DFT-r2SCAN predicts that the (100) face of gadolinium iron oxide (GdFeO3) in Pnma, orthorhombic has an E_ads of NH3 (this calculation's functional) of -1.06 eV.